Calculated properties

amorphous SiO2 with a methylated surface, used as a model of SiOCH, having 2.8 Si-CH3 and 1.4 OH per square nanometer, reaction O-H* + Ru(tmm)(CO)3 → O-Ru(CO)3(tmm·H)* (Ru(tmm)(CO)3 = tricarbonyl(trimethylenemethane)ruthenium) at a full inhibitor layer of HCOOH (bound by HCOOH + OH* → CHO2* + H2O; 1.4 per nm²), less one molecule per cell,, 1.45 nm² surface unit cell by ωB97M-V//r²SCAN+rVV10 (remark: not checked against measurements; one patch of a glass that a learned potential made; the slab may have a lower form) => apparent activation energy relative to the separated reactants 2.17 eV, activation barrier from the adsorbed state 2.75 eV, E_TS(inhibited) − E_TS(uninhibited), each at its best site 1.54 eV, reaction energy from the separated reactants to the adsorbed products 0.96 eV